Computed values

compound & symmetry & system & method & remark & result \\
\hline
InGaZnO4 in the amorphous state & - & In atom (with a share of the trapped electrons; neighbours O at 2.21 and 2.41 Å; nearest metal Zn at 3.42 Å; 3.1 Å from the defect) at interstitial H (charge -1; as a hydroxyl; nearest metals Ga at 2.4 Å, In at 2.5 Å, In at 2.7 Å, In at 2.9 Å and In at 3.1 Å) & r2SCAN meta-GGA & a learned potential made the glass; metals trap two of the electrons, and in HSE06 such forms are almost never as stable as charge +1; includes a lasting rearrangement of the glass & s-electron gain inside the atomic sphere vs. the same atom with no defect 0.41 \\
reaction Ni(CH2CHCH2)(Cp)* → Ni(cyclo[CCHCHCHCH])(CH2CHCH2)* + H* on Al/Ni-terminated NiAl(110) & - & - & rev-vdW-DF2 & this method missed its lab check & activation energy from the adsorbed reactant 0.79 eV; energy of the activated complex relative to the reactant in the gas phase 0.19 eV \\
gas-phase dissociation CFCl3⁻ (much stretched) → CCl3 + F⁻ & - & - & ωB97M-V//ωB97X-D3(BJ) & not checked against measurements & energy change on dissociation at 0 K 2.03 eV \\
Ru(C6H6)(CHD)(ad) → Ru(C6H6)(ad) + CHD(ad) on ruthenium (0001) & - & chd: 1,3-cyclohexadiene & rev-vdW-DF2 & this method puts whole depositions too far uphill & ΔE of reaction with adsorbates at infinite separation -2.25 eV \\
α-cristobalite SiO2(101) with 4.9 Q³ silanols per nm² & - & reaction O-H* + MoO2Cl2 → O-MoO2Cl* + HCl at a full inhibitor layer of (dimethylamino)trimethylsilane (bound by SiMe3(NMe2) + H* → SiC3H9* + C2H7N; 2.5 per nm²), supercell area of 1.63 nm² & r2SCAN+rVV10 & not checked against measurements & transition-state energy relative to the separated reactants 0.54 eV; transition-state energy relative to the adsorbed state 0.96 eV; adsorbed-product state energy with respect to the isolated reactants 0.07 eV; ΔEr for non-interacting reactants going to non-interacting products 0.07 eV \\
ordered Hf0.5Zr0.5O2 & Pc, #7 & cobalt atom occupying a hafnium lattice site (CoHf), μ_tot(q = -2) = 3 μB, μ_tot(q = -3) = 2 μB & HSE06 hybrid DFT & the host also self-traps holes; such energies were too low in their lab check & Eem for hole capture at q = -3 (vertical, if radiative) 4.10 eV \\
gas-phase reaction [NiBr2]2 → 2 NiBr2 & - & - & ωB97M(2)//PBE0-D3(BJ) & not checked against measurements; a ground state's spin is unsure & dissociation enthalpy ΔH at 298 K 131.3 kJ/mol \\
amorphous In-Ga-Zn oxide (In:Ga:Zn = 4:1:1) & - & Zn atom (with a share of the trapped electrons; neighbours O at 1.93, 1.94 and 2.15 Å; nearest metal In at 2.64 Å; 1.76 Å from the defect) at an O vacancy holding one H (charge -1; as H on metal; the missing O was bonded to 2 In, 1 Ga and 1 Zn; nearest metals Zn at 1.8 Å, In at 1.8 Å, Zn at 2.5 Å, In at 2.7 Å and In at 3.5 Å) & r2SCAN meta-GGA & such values missed their lab check; a learned potential made the glass; it may ionize in a larger cell; metals trap two of the electrons, and in HSE06 such forms are almost never as stable as charge +1 & nuclear quadrupole coupling constant C_Q of ⁶⁷Zn 23.3 MHz; ηQ 0.42 \\
GaN(0001) surface precovered with 3/4 ML OH and 1/4 ML H2O atop Ga, with 1.9 HCl per nm² then adsorbed & - & removal of one surface atom as NH3(g), cell area 1.05 nm² & rev-vdW-DF2//r2SCAN+rVV10 & not checked against measurements; a rebuilt layer, which a real surface needn't reach; an upper bound; the polar slab has an unscreened field; the starting surface has a lower form & E_rem, lowest value among the sites found, any ligands sourced from the surface 1.03 eV \\
bare Mo(110) & - & ordered monolayer of the thiol C10H5F17S (R-SH → RS* + ½ H2, R = 1H,1H,2H,2H-perfluorodecyl) & optB88-vdW on rev-vdW-DF2 geometries & not checked against measurements; a small difference, which magnifies errors & reaction energy ΔEr per molecule inserted into the monolayer (from 2.38 to 2.86 molecules/nm², negative if downhill) -3.7 eV; reaction energy ΔEr per molecule inserted into the monolayer (from 2.86 to 3.58 molecules/nm², negative if downhill) -3.1 eV \\
MoOBr4* → MoOBr3* + Br* on the Si-terminated (10-11) surface of hexagonal MoSi2 & - & - & optB88-vdW//rev-vdW-DF2 & the same calculation in rev-vdW-DF2 missed its lab check; the surface itself rearranges & activation energy from the adsorbed reactant 0.07 eV; energy of the activated complex relative to the reactant in the gas phase -3.39 eV \\
clean α-Al2O3(0001) surface & - & ordered monolayer of the carboxylic acid C7H6O2 (R-COOH → RCOO* + H*, R = phenyl, H* on a surface anion) & rev-vdW-DF2 & not checked against measurements; a small difference, which magnifies errors & reaction energy ΔEr per molecule inserted into the monolayer (from 2.56 to 3.41 molecules/nm², negative if downhill) -3.0 eV; reaction energy ΔEr per molecule inserted into the monolayer (from 3.41 to 5.11 molecules/nm², negative if downhill) -2.1 eV \\
gas-phase reaction NbF4(NH2) → NbF4 + NH2 & - & - & a collision-limit estimate on ωB97M-V//PBE0-D3(BJ) & not checked against measurements & common logarithm of an upper bound on the high-pressure-limit rate constant in s⁻¹ at 200 °C -18.8; common logarithm of an upper bound on the high-pressure-limit rate constant in s⁻¹ at 300 °C -12.3; common logarithm of an upper bound on the high-pressure-limit rate constant in s⁻¹ at 400 °C -7.7 \\
scission of surface-bound Al(C2H5)Cl2 into surface-bound AlCl2 and C2H5 on the Al/Ir termination of IrAl(110) & - & - & rev-vdW-DF2 & this method puts whole depositions too far uphill & ΔE of reaction with adsorbates at infinite separation -0.25 eV \\
bare W(110) slab & - & tetrakis(dimethylamido)zirconium adsorbed on a full inhibitor layer of aniline (bound by aniline → C6H6N* + ½ H2; 2.0 per nm²), less one molecule per cell,, supercell area of 1.48 nm² & transition-state theory on r2SCAN+rVV10 & not checked against measurements; with estimated vibrations & activation energy for molecular desorption from the Arrhenius equation at 250 °C 2.75 eV; base-10 logarithm of the Arrhenius A factor for non-dissociative desorption in s⁻¹ at 250 °C 24.1; lg(k_des/s⁻¹), molecular desorption, T = 150 °C -8.7; lg(k_des/s⁻¹), molecular desorption, T = 250 °C -2.4; lg(k_des/s⁻¹), molecular desorption, T = 350 °C 1.8 \\
gas-phase reaction PH2(NHtBu) → PH2(NH2) + Me2C=CH2 & - & - & transition-state theory on r2SCAN-D4//PBE0-D3(BJ) & not checked against measurements & log10[k∞(200 °C)/s⁻¹] -15.0; log10[k∞(300 °C)/s⁻¹] -9.9; log10[k∞(400 °C)/s⁻¹] -6.3 \\
isolated MgO(110) slab of 10 cation planes built from the B1 (Fm-3m) phase & - & bare slab, in-plane cell relaxed, areas from the unrelaxed cell & r2SCAN+rVV10 & not checked against measurements & average bond length in cation layer 1 from the surface (averaged over both surfaces) 2.027 Å; average bond length in cation layer 2 from the surface (averaged over both surfaces) 2.071 Å; average bond length in cation layer 3 from the surface (averaged over both surfaces) 2.090 Å; average bond length in cation layer 4 from the surface (averaged over both surfaces) 2.087 Å; average bond length in cation layer 5 from the surface (averaged over both surfaces) 2.088 Å \\
monoclinic HfO2 with a (-131) twin boundary & - & - & r2SCAN meta-GGA & not checked against measurements & work of separation 2.65 J/m2 \\
reaction Pt(CH3)3Cp(g) + 5/2 SiH2Cl2(g) → PtSi(s) + CpH(g) + 3/2 SiCl2(g) + 3/2 C2H4(g) + 5/2 H2(g) + 2 HCl(g) & - & - & ωB97M-V with measured sublimation enthalpies and rev-vdW-DF2's formation energy of the solid & this method missed its lab check & 298 K reaction enthalpy 1.81 eV \\
the first transition state in the aqueous cleavage of the Ga-O bond of Ga(OH)2(H2O)-OGa(OH)2(H2O) (a cluster model of Ga2O3) by HF2⁻ with NH4⁺ & - & 3 further explicit waters, etchant at 1 mol/L, its parts already together, a path on which the metal first binds the new group; at this point: Ga-F forms & ωB97M-V/SMD//B3LYP-D4 & - & Ga(central)–O(leaving) Wiberg index 0.50; q_IAO(central Ga) 1.37 e; charge of the departing O atom in the intrinsic atomic orbital basis -0.82 e; Ga-F WBO (bond being formed) 0.17 \\
gaseous Fe(CO)⁺ & - & quartet, cation of: carbonyliron & ωB97X-D3(BJ) & - & mode 1 harmonic frequency (4 modes sorted low to high) 303 cm-1; mode 2 harmonic frequency (4 modes sorted low to high) 304 cm-1; mode 3 harmonic frequency (4 modes sorted low to high) 355 cm-1; mode 4 harmonic frequency (4 modes sorted low to high) 2285 cm-1 \\
4H-silicon carbide & P6_3mc, #186 & interstitial platinum atom (Pt_i), μ_tot(q = 0) = 0 μB, μ_tot(q = -1) = 1 μB & r2SCAN meta-GGA & such energies were too low in their lab check & Franck-Condon photoionization energy for electron release from charge -1 0.96 eV; Eem for hole capture at q = -1 (vertical, if radiative) 1.65 eV \\
OC(O)CC(O)CO adsorbed on Cu(111) & - & - & optB88-vdW//rev-vdW-DF2 & the same calculation in rev-vdW-DF2 missed its lab check; some starts fell apart, so it may be short-lived & formation energy taking H2O(g), CH4(g) and H2(g) as reference states 8.76 eV \\
S vacancy near the interface of amorphous HfO2 on monolayer WS2 & - & 1.5 Å into monolayer WS2 from interface 1, site bonded to 3 W & HISS & one site in one model; the same calculation in HSE06 missed its lab check & defect effective U parameter centered on charge state -1 0.79 eV \\